First-principles data

a shorted capacitor of polar (Pca21) ZrO2 (111) between Ru(0001) electrodes (6 cation planes thick, hcp Ru strained to fit the film, abrupt single-domain model, polarization counted from cubic fluorite, polarized from bottom to top, with one O vacancy just under cation plane 2 from the bottom (by its place in the cubic fluorite), on a site that is threefold in the bulk, one per 46 Å², neutral cell) was studied in PBEsol with a finer k-mesh on r2SCAN+rVV10 geometries (remark: not checked against measurements; includes a local reversal of the film's polarization; the defect may be spread over several sites; includes a slide or shear of the stack), where its vacancy formation energy (relative to O2 at 0 K, uncorrected) equals 4.56 eV. a shorted metal-ferroelectric-metal structure of Pca2_1 HfO2(111) with Ru(0001) as top and bottom electrodes (6 cation planes thick, hcp Ru strained to fit the film, abrupt single-domain model, polarization counted from cubic fluorite, polarized from bottom to top, with one O vacancy just under cation plane 6 from the bottom (by its place in the cubic fluorite), on a site that is threefold in the bulk, one per 45 Å², neutral cell) was studied in PBEsol with a finer k-mesh on r2SCAN+rVV10 geometries (remark: not checked against measurements), where its vacancy formation energy (relative to O2 at 0 K, uncorrected) equals 4.80 eV. a shorted capacitor of polar (Pca21) Hf0.5Zr0.5O2 (111) between Pt(111) electrodes (6 cation planes thick, ordered alloy, fcc Pt strained to fit the film, abrupt single-domain model, polarization counted from cubic fluorite, polarized from bottom to top, with one O vacancy just under cation plane 2 from the bottom (by its place in the cubic fluorite), on a site that is threefold in the bulk, one per 45 Å², neutral cell) was studied in r2SCAN+rVV10 (remark: not checked against measurements; an electrode reconstructed; includes a local reversal of the film's polarization; the defect may be spread over several sites; includes a slide or shear of the stack), where its vacancy formation energy (relative to O2 at 0 K, uncorrected) equals 4.00 eV. a shorted capacitor of polar (Pca21) Hf0.5Zr0.5O2 (001) between CoAl(110) electrodes (8 cation planes thick, ordered alloy, CsCl-type CoAl strained to fit the film, abrupt single-domain model, polarization counted from cubic fluorite, polarized from bottom to top, with one O vacancy in the outermost layer at the bottom interface, one per 79 Å², neutral cell) was studied in r2SCAN+rVV10 (remark: not checked against measurements; the electrode is strained by up to 6.9%), where its vacancy formation energy (relative to O2 at 0 K, uncorrected) equals 4.17 eV, its number of electrons that the defect gives the bottom electrode's own atoms (Bader) equals 1.17 and its number of electrons that the defect gives the top electrode's own atoms (Bader) equals -0.02. Within r2SCAN+rVV10, a wurtzite AlN(0001) thin-film capacitor with its top and bottom Al(111) electrodes shorted together (8 cation planes thick, fcc Al strained to fit the film, abrupt single-domain model, polarized from bottom to top, with one N vacancy in the layer of cation plane 3 from the bottom, one per 58 Å², neutral cell) (remark: not checked against measurements; an electrode reconstructed) is found to have a vacancy formation energy (relative to N2 at 0 K, uncorrected) of 5.80 eV, a number of electrons that the defect gives the bottom electrode's own atoms (Bader) of 0.46 and a number of electrons that the defect gives the top electrode's own atoms (Bader) of -0.04. a capacitor at V = 0 (film: wurtzite AlN (0001), both electrodes: RuO2 (101) with O termination) (8 cation planes thick, rutile RuO2 strained to fit the film, single domain, polarized from bottom to top, with one N vacancy in the outermost layer at the top interface, one per 50 Å², neutral cell) was studied in LDA on r2SCAN+rVV10 geometries (remark: not checked against measurements; an electrode reconstructed), where its vacancy formation energy (relative to N2 at 0 K, uncorrected) equals 4.28 eV. Within PBEsol with a finer k-mesh on r2SCAN+rVV10 geometries, a wurtzite AlN(0001) thin-film capacitor with its top and bottom W(110) electrodes shorted together (8 cation planes thick, bcc W strained to fit the film, abrupt single-domain model, polarized from bottom to top, with one N vacancy in the outermost layer at the top interface, one per 42 Å², neutral cell) (remark: not checked against measurements) is found to have a vacancy formation energy (relative to N2 at 0 K, uncorrected) of 3.41 eV.